Computed values

| Crystal | Symmetry | Case | Functional | Remark | Result |
|---|---|---|---|---|---|
| O$_{9}$Pb$_{3}$TiZr$_{2}$ | No. 6 | - | DFT-r2SCAN | - | minimum distance from Zr to its nearest neighbors 1.994 angstrom; maximum first-shell Zr–neighbour separation r$_{max}$ 2.262 angstrom |
| HfZrO4 | Pc | - | DFT-PBE | - | minimum distance from Zr to its nearest neighbors 2.055 angstrom; maximum first-shell Zr–neighbour separation r$_{max}$ 2.286 angstrom |
| O$_{6}$Pb$_{2}$TiZr | No. 99 | +1% uniaxial strain along [110], other dimensions held | DFT-PBE | doubtful | minimum distance from Zr to its nearest neighbors 1.956 angstrom |
| Hf3Zr3N4 | C2/m | - | DFT-PBE | - | minimum distance from Zr to its nearest neighbors 2.283 angstrom; maximum first-shell Zr–neighbour separation r$_{max}$ 2.295 angstrom |
| monoclinic O$_{2}$Zr | No. 14 | - | DFT (LDA) | - | minimum distance from Zr to its nearest neighbors 2.046 angstrom; maximum first-shell Zr–neighbour separation r$_{max}$ 2.223 angstrom |
| GeO$_{8}$TiZr$_{2}$ | No. 8 | - | DFT-r2SCAN | - | minimum distance from Zr to its nearest neighbors 1.968 angstrom; maximum first-shell Zr–neighbour separation r$_{max}$ 2.249 angstrom |
| ZrCS | C2/m | - | DFT-PBE | - | minimum distance from Zr to its nearest neighbors 2.303 angstrom; maximum first-shell Zr–neighbour separation r$_{max}$ 2.727 angstrom |
| Hf$_{3}$S$_{10}$Zr$_{2}$ | No. 12 | - | PBE+D3(BJ) | - | minimum distance from Zr to its nearest neighbors 2.554 angstrom; maximum first-shell Zr–neighbour separation r$_{max}$ 2.558 angstrom |
| HfN$_{6}$Zr$_{5}$ | No. 10 | - | DFT-PBEsol | - | minimum distance from Zr to its nearest neighbors 2.264 angstrom; maximum first-shell Zr–neighbour separation r$_{max}$ 2.301 angstrom |
| Si$_{4}$Ta$_{3}$Zr | No. 6 | - | DFT-PBEsol | - | minimum distance from Zr to its nearest neighbors 2.618 angstrom; maximum first-shell Zr–neighbour separation r$_{max}$ 2.794 angstrom |
| C$_{3}$Hf$_{4}$N$_{3}$Zr$_{2}$ | No. 8 | - | DFT-PBE | - | minimum distance from Zr to its nearest neighbors 2.289 angstrom; maximum first-shell Zr–neighbour separation r$_{max}$ 2.374 angstrom |
| Ge$_{3}$N$_{8}$Si$_{2}$Zr | No. 5 | - | DFT-PBEsol | - | minimum distance from Zr to its nearest neighbors 2.021 angstrom; maximum first-shell Zr–neighbour separation r$_{max}$ 2.048 angstrom |